Computed values

We ran DFT-PBEsol on the (010) surface of monoclinic PtPdTeSe3 (Pc) (18.0 Å thick film) and found that its surface formation energy is 0.67 J/m2.

When Zr substituting for Ta (next to 12 Cr, 3 Hf and 1 Ta) in HfTa2Cr8Al (P3m1) (1 in 6) is calculated with r²SCAN+SOC, the electronic density of states near the Fermi level (within about 0.4 eV) is 0.739 states/eV per atom.

When Al substituting for Si in YAu2Si2 (I4/mmm) (1 in 10) is calculated with HSE12, the electronic density of states near the Fermi level (within about 0.4 eV) is 0.209 states/eV per atom.

When the (101) surface of tetragonal Ti2Ag (I4/mmm) (5.6 Å thick film) is calculated with PET-OMAD-S (machine-learned potential), the surface formation energy is 2.04 J/m2.

When the (010) surface of monoclinic Sc4CN (C2/m) (9.7 Å thick film) is calculated with DFT-HSE06, the computed energy gap is 0.00 eV.

We ran HSE06+D3 on trigonal scandium(III) selenide (Sc2Se3) (P-3m1) and found that its computed minimum direct band gap is 2.865 eV. Experimentally, Sc2Se3 (Fddd) has a band gap of 2.13 eV.

When monoclinic MgZn2HgSTe3 (Pm) is calculated with SOGGA, the bulk elastic modulus is 48 GPa.

We ran vdW-DF-C09 on the (001) surface of tetragonal MgCu4P2 (P42/mnm) (9.3 Å thick film) and found that its E_vac − E_F is 4.85 eV.

We ran DFT-PBEsol on trigonal SrCa2P2 (P-3m1) (remark: doubtful: it relaxed to a cell whose proportions differ from the given one's by over 8%) and found that its G_H is 23.82 GPa, its Hill-averaged Young's modulus is 60.45 GPa, its polycrystalline Poisson's ratio ν (Hill average) is 0.269, its longitudinal sound velocity v_l (polycrystalline) is 5.237 km s⁻¹, its S-wave velocity of the polycrystalline material is 2.945 km s⁻¹ and its Debye temperature (elastic) is 322.1 K.

We ran DFT-r2SCAN on a neutral Au vacancy (next to 6 Au, 3 In and 5 Sc) in Sc2Au3In (P-3m1) (36-atom cell, from the pure elements) and found that its ΔE_f is 1.39 eV.

We ran HISS on the (100) surface of tetragonal EuAu2Ge2 (I4/mmm) (6.6 Å thick film) and found that its E_vac − E_F is 4.22 eV.

We ran DFT-PBEsol on Cl substituting for O in NiAl2O4 (I41/amd) (1 in 16) and found that its a-axis length is 5.807 Å, its lattice constant c is 8.079 Å, its mean dopant-site bond length (CN = 4) is 2.347 Å and its volumetric strain based on volume per atom is 3.660 %.

We ran r²SCAN+D4 on the point defect V_Cd× (site 2 of 6) in monoclinic ordered Cd0.75Zn0.25S (Pm) (calculated in a cell of 32 atoms) (remark: doubtful: the moment doesn't fit the electron count, so bands are partly filled on this k-mesh) and found that its total magnetic moment per cell is 1.553 μB and its highest spin magnetic moment among all atomic sites is 0.267 μB.

When the (100) surface of YbMn2Ge2 (I4/mmm) (3.9 Å film) is calculated with DFT-PBEsol, the E_vac − E_F is 4.17 eV.

We ran DFT (LDA) on the (010) surface of orthorhombic RbK2Cl3 (Immm) (12.7 Å thick film) and found that its conduction band minimum below the vacuum level is 1.67 eV.

When the (001) surface of monoclinic Ag3Al (C2/c) (11.7 Å thick film) is calculated with HSEsol, the computed energy gap is 0.00 eV.

When the (001) surface of monoclinic FeIr2 (C2/m) (12.1 Å thick film) is calculated with DFT-PBEsol (remark: not the ground state), the surface formation energy is 3.16 J/m2.

When hexagonal Y3PtPd2In3 (P-62m) is calculated with MACE-MPA-0 (machine-learned potential), the bulk elastic modulus is 89 GPa.

We ran r²SCAN+rVV10 on the point defect Bi_Se (site 2 of 2) in orthorhombic MoSeTe (Imm2) (on 1 of 8 sublattice sites) (remark: doubtful: the moment doesn't fit the electron count, so bands are partly filled on this k-mesh) and found that its total magnetic moment per cell is 0.875 μB and its highest spin magnetic moment among all atomic sites is 0.177 μB.

When monoclinic ordered In0.875Ga0.125S (Pm) is calculated with AM05, the computed largest eigenvalue gap in the neighborhood of the Fermi level is 1.528 eV and the computed HOMO-LUMO gap is 1.528 eV.

When the (100) surface of orthorhombic Ag2CuSn (Pmmn) (9.2 Å thick film) is calculated with DFT-r2SCAN, the mean nearest-neighbour (NN) spacing is 2.793 Å, the film thickness (nucleus to nucleus) is 7.140 Å and the minimum nearest-neighbour distance is 2.712 Å.

When the (11-20) surface of rhombohedral Mg4RhPd2Au (R-3m) (6.7 Å thick film) is calculated with DFT-r2SCAN, the surface formation energy is 1.24 J/m2.

When a free-standing 2D crystal of rhombohedral Bi2SSe2 (R3m) (3L) is calculated with r²SCAN+rVV10 (remark: doubtful), the ionisation energy is 6.40 eV.

When monoclinic Hf4Zn5GaAl6 (Cm) (dopants on mutually distant sites) is calculated with DFT-r2SCAN (remark: doubtful: the average over energy may be far from the value at the Fermi level itself, and can even change the other way), the electronic density of states near the Fermi level (within about 0.4 eV) is 0.256 states/eV per atom.